{"formula": "C-type yttrium sesquioxide", "case": "nitrogen–nitrogen defect pair (N_O–N_O), charge -1, spin 1/2, about C2 symmetry, nucleus: O with 4 Y at 2.25 to 2.37 Å, 2.97 Å from the atom with the most spin, mean of 2 alike", "xc": "HSE06", "remark": "this charge is never the stable one", "isotropic ¹⁷O hyperfine coupling a [MHz]": -1.22, "axial ¹⁷O hyperfine coupling b (A∥ = a + 2b) [MHz]": -1.31, "quadrupole coupling eQVzz/h of ¹⁷O [MHz]": -0.67, "field-gradient asymmetry η": 0.74, "net spin on the atom (in its Voronoi cell) [electrons]": 0.007, "net p spin on the atom (in its PAW sphere) [electrons]": 0.005}
{"formula": "α-aluminum(III) oxide", "sg": "R-3c", "case": "iridium incorporated on the aluminum sublattice (Ir_Al), charge +1, spin 1/2, about C3 symmetry, nucleus: O with 4 Al at 1.81 to 1.98 Å, 3.82 Å from the atom with the most spin, mean of 3 alike", "xc": "DD-PBE0 on HSE06 geometries", "isotropic ¹⁷O hyperfine coupling a [MHz]": -1.44, "axial ¹⁷O hyperfine coupling b (A∥ = a + 2b) [MHz]": -0.58, "quadrupole coupling eQVzz/h of ¹⁷O [MHz]": 2.28, "net spin on the atom (in its Voronoi cell) [electrons]": 0.002}
{"formula": "A-type lanthanum sesquioxide", "case": "silicon–oxygen defect pair (Si_La–O_i), charge 0, spin 1/2, about C1 symmetry, nucleus: O with 4 La at 2.31 to 2.54 Å, part of the defect, 5.75 Å from the atom with the most spin", "xc": "r2SCAN on HSE06 geometries", "remark": "this charge is never the stable one; in a test radical the isotropic part was over 25% off the all-electron value", "isotropic ¹⁷O hyperfine coupling a [MHz]": 0.00, "axial ¹⁷O hyperfine coupling b (A∥ = a + 2b) [MHz]": -0.07}
{"formula": "HfSiO4", "sg": "I41/amd", "case": "Mn on Hf's site, charge +2, spin 5/2, about Cs symmetry, nucleus: O with 1 Si at 1.72 Å and 1 Mn at 2.07 Å, 2.07 Å from the atom with the most spin", "xc": "PBEsol on HSE06 geometries", "isotropic ¹⁷O hyperfine coupling a [MHz]": -21.1, "axial ¹⁷O hyperfine coupling b (A∥ = a + 2b) [MHz]": 9.75, "net spin on the atom (in its Voronoi cell) [electrons]": 0.637}
{"formula": "B1 magnesium monoxide", "case": "gallium–gallium defect pair (Ga_Mg–Ga_Mg), charge +1, spin 1/2, about C2v symmetry, nucleus: O with 5 Mg at 2.08 to 2.12 Å and 1 Ga at 2.16 Å, 2.16 Å from the atom with the most spin, mean of 2 alike", "xc": "HSE06", "remark": "this charge is never the stable one", "isotropic ¹⁷O hyperfine coupling a [MHz]": -124, "axial ¹⁷O hyperfine coupling b (A∥ = a + 2b) [MHz]": -10.7, "quadrupole coupling eQVzz/h of ¹⁷O [MHz]": -1.28, "field-gradient asymmetry η": 0.01, "net spin on the atom (in its Voronoi cell) [electrons]": 0.075, "net s spin on the atom (in its PAW sphere) [electrons]": 0.013}
{"formula": "HfZrO4", "sg": "Pc", "case": "Si on Hf's site next to interstitial O, polar orthorhombic phase, Hf and Zr in alternate (001) planes, charge +1, spin 1/2, about C1 symmetry, nucleus: O with 1 Si at 1.88 Å, 1 Hf at 2.09 Å and 1 Zr at 2.19 Å, 2.43 Å from the atom with the most spin", "xc": "HSE06", "remark": "this charge is never the stable one", "isotropic ¹⁷O hyperfine coupling a [MHz]": -1.94, "axial ¹⁷O hyperfine coupling b (A∥ = a + 2b) [MHz]": -5.07, "quadrupole coupling eQVzz/h of ¹⁷O [MHz]": -3.50, "field-gradient asymmetry η": 0.70, "net spin on the atom (in its Voronoi cell) [electrons]": 0.026, "net p spin on the atom (in its PAW sphere) [electrons]": 0.023}
{"formula": "beta-gallium sesquioxide", "sg": "C2/m", "case": "carbon–magnesium defect pair (C_O–Mg_Ga), charge +2, spin 1/2, on the O site with 3 Ga at a mean 1.91 Å and the Ga site with 6 O at a mean 2.00 Å, about C1 symmetry, nucleus: O with 1 C at 1.37 Å and 2 Ga at 1.94 to 2.19 Å, 1.37 Å from the atom with the most spin", "xc": "HSE06", "isotropic ¹⁷O hyperfine coupling a [MHz]": -8.51, "axial ¹⁷O hyperfine coupling b (A∥ = a + 2b) [MHz]": -15.1, "quadrupole coupling eQVzz/h of ¹⁷O [MHz]": -6.86, "field-gradient asymmetry η": 0.88, "net spin on the atom (in its Voronoi cell) [electrons]": 0.082, "net s spin on the atom (in its PAW sphere) [electrons]": 0.001}
{"formula": "m-hafnium(IV) oxide", "case": "nitrogen–titanium defect pair (N_O–Ti_Hf), charge 0, spin 1/2, on the O site with 3 Hf at a mean 2.08 Å, about C1 symmetry, nucleus: O with 3 Hf at 2.13 to 2.22 Å and 1 Ti at 2.29 Å, 2.89 Å from the atom with the most spin", "xc": "PBEsol on HSE06 geometries", "remark": "this charge is never the stable one", "isotropic ¹⁷O hyperfine coupling a [MHz]": -6.25, "axial ¹⁷O hyperfine coupling b (A∥ = a + 2b) [MHz]": -3.57, "quadrupole coupling eQVzz/h of ¹⁷O [MHz]": -1.35, "net spin on the atom (in its Voronoi cell) [electrons]": 0.023}
{"formula": "monoclinic ZrO2", "sg": "P21/c", "case": "Cl on O's site next to Mg on Zr's site, charge -2, spin 1/2, on the O site with 3 Zr at a mean 2.09 Å, about C1 symmetry, nucleus: O with 4 Zr at 2.12 to 2.29 Å, 2.12 Å from the atom with the most spin", "xc": "r2SCAN on HSE06 geometries", "remark": "in a test radical the isotropic part was over 25% off the all-electron value", "isotropic ¹⁷O hyperfine coupling a [MHz]": -3.17, "axial ¹⁷O hyperfine coupling b (A∥ = a + 2b) [MHz]": -6.12}
{"formula": "quartz (silicon(IV) oxide)", "sg": "P3_221", "case": "sulfur–zirconium defect pair (S_O–Zr_Si), charge +3, spin 1/2, about C1 symmetry, nucleus: O with 1 S at 1.58 Å and 1 Si at 1.74 Å, 1.58 Å from the atom with the most spin", "xc": "PBEsol on HSE06 geometries", "isotropic ¹⁷O hyperfine coupling a [MHz]": -9.63, "axial ¹⁷O hyperfine coupling b (A∥ = a + 2b) [MHz]": -31.0, "quadrupole coupling eQVzz/h of ¹⁷O [MHz]": -9.03, "net spin on the atom (in its Voronoi cell) [electrons]": 0.179}
{"formula": "boron nitride", "sg": "F-43m", "case": "oxygen–vacancy defect pair (O_N–V_B), charge -1, spin 1/2, about Cs symmetry, nucleus: O with 3 B at 1.52 Å, part of the defect, 2.82 Å from the atom with the most spin", "xc": "HSE06", "isotropic ¹⁷O hyperfine coupling a [MHz]": 3.18, "axial ¹⁷O hyperfine coupling b (A∥ = a + 2b) [MHz]": -0.51, "quadrupole coupling eQVzz/h of ¹⁷O [MHz]": 8.53, "field-gradient asymmetry η": 0.01, "net spin on the atom (in its Voronoi cell) [electrons]": 0.001, "net p spin on the atom (in its PAW sphere) [electrons]": 0.001}
{"formula": "wurtzite zinc monoxide", "sg": "P6_3mc", "case": "copper–magnesium defect pair (Cu_Zn–Mg_Zn), charge 0, spin 1/2, about C1 symmetry, nucleus: O with 4 Zn at 1.97 to 1.98 Å, 4.94 Å from the atom with the most spin", "xc": "HSE06", "isotropic ¹⁷O hyperfine coupling a [MHz]": -1.29, "axial ¹⁷O hyperfine coupling b (A∥ = a + 2b) [MHz]": -0.56, "quadrupole coupling eQVzz/h of ¹⁷O [MHz]": -0.24, "field-gradient asymmetry η": 0.52, "net spin on the atom (in its Voronoi cell) [electrons]": 0.003, "net p spin on the atom (in its PAW sphere) [electrons]": 0.002}